Calculated properties

| Compound | Case | Theory | Remark | Result |
|---|---|---|---|---|
| bare amorphous HfO2 | etch step HF(g) → F (on 1 Hf) + H (on 1 O) (HF splitting its H-F bond, starting over Hf and O), 1.19 nm² cell | r2SCAN+rVV10 | not checked against measurements; no saddle was found; one patch of a glass that a learned potential made; the barrier from the intact adsorbed state is unknown | activation energy from the initial state 0.00 eV |
| α-quartz SiO2(0001) with a silanol number of 9.7 OH/nm² (all geminal) | etch step (*O)2SiF2 + H2S(g) → (*O)SiF2(SH) + *OH (H2S breaking the Si-O back bond), 1.44 nm² cell | r2SCAN+rVV10 | this method missed its lab check on barriers; a higher saddle may lie on the way | activation energy from the adsorbed state 2.02 eV; E_TS (relative to separated reactants) 1.51 eV; reverse barrier height 1.14 eV |
| otherwise H-covered Si(001)-2×1, calculated in a cell of four dimers | reaction Cl* + H* → HCl(g) (recombinative desorption) at the two atoms of one dimer (Si-Cl and Si-H), 1.18 nm² cell | r2SCAN+rVV10 | this method missed its lab check on barriers; no saddle was found | activation energy 3.07 eV |
| (0001) surface of β-Si3N4 covered by 6.0 NH2 and 6.0 NH per nm² | reaction N-H* + WF6 → N-WF5* + HF (first ligand exchange), 1.50 nm² cell | r2SCAN+rVV10 | this method missed its lab check on barriers; other bonds change too | activation energy from the adsorbed state 1.03 eV; TS energy vs. separated reactants -0.05 eV; energy barrier of the reverse surface reaction, from adsorbed products 0.65 eV; overall energy barrier including desorption (largest rise from any state to a later one) 1.03 eV |
| otherwise adsorbate-free Si0.5Ge0.5(001) 2×1 surface, epitaxially strained to Si (−2.0%) | reaction BH* → B* + H* (decomposition of an adsorbed fragment; the group's H moves to a surface Si atom that is two bonds from its site) bridging the two atoms of one dimer (Si and Si), 2.36 nm² cell | HSE06-D3(BJ)//r2SCAN+rVV10 | r2SCAN+rVV10 missed its lab check on barriers; one random arrangement of the alloy | activation energy 1.78 eV; activation energy of the reverse reaction 1.12 eV |
| H-passivated Ge(100)-2×1 with each dimer atom bonded to one H | reaction BuSH → SBu* + H* (by S-H scission; BuSH = butanethiol), 1.28 nm² cell | ωB97M-V//r2SCAN+rVV10 | r2SCAN+rVV10 missed its lab check on barriers | activation barrier from the adsorbed state 1.59 eV; apparent activation energy relative to the separated reactants 1.10 eV |
| clean TiN(100) surface | reaction [C2F3O2]* + Ru(tmm)(CO)3 → [C2F3O2]Ru(tmm)(CO)2* + CO (Ru(tmm)(CO)3 = tricarbonyl(trimethylenemethane)ruthenium) at a full inhibitor layer of CF3COOH (bound by CF3COOH → C2O2F3* + ½ H2; 5.6 per nm²), less one molecule per cell,, 1.78 nm² cell | r2SCAN+rVV10 | not checked against measurements; from a constrained structure, not a true saddle; its electronic state is in doubt | activation barrier from the adsorbed state 5.21 eV |
| hydroxyl-terminated α-Al2O3(0001), 15.3 bridging OH per nm² | reaction O-H* + O-ZrCl3* → (O)2ZrCl2* + HCl (later ligand exchange; following O-H* + ZrCl4 → O-ZrCl3* + HCl; the grafted Zr is bonded to one O and two OH of the surface), 1.37 nm² cell | RPBE//r2SCAN+rVV10 | r2SCAN+rVV10 missed its lab check on barriers; other bonds change too | activation energy 1.48 eV; E_a,rev (from an intermediate) 0.53 eV; overall energy barrier including desorption (largest rise from any state to a later one) 1.48 eV |
| InGaZnO4 (amorphous) | reaction In-O + H2O → In-OH + H-O of one molecule with one In-O bond, at one 2.13 Å bond picked for a low transition state, with the attacked In bonded to 5 O, and the leaving O to 1 Ga and 2 In at angles of 94° and 120° to the bond | r2SCAN+rVV10 | barely checked against measurements; a learned potential made the glass; other bonds change too; probably about 0.2 eV too low, to judge by coupled cluster on molecules; the search is unsure in glasses with a metal; includes the molecule's move from another atom, where it may react more easily; the attacked bond doesn't fully break | activation energy E_a from the lowest-energy pre-reaction state at the bond 0.80 eV |